Computed values

formula	symmetry	theory	remark	result
Y2AlGaO6	R-3, no. 148	DFT (PBE)	-	atomic volume 11.0 Å³ per atom
WRu	Amm2, no. 38	DFT (PBE)	doubtful: the average over energy may be far from the value at the Fermi level itself, and can even change the other way	N(E) within ~0.4 eV of E_F 0.776 states/eV per atom